Calculated properties

MgGeP$_2$ (110) covered by ZrRh$_3$ (110) by r²SCAN+rVV10 (remark: this method failed a lab check: work of separation) → work of separation 3.70 J/m²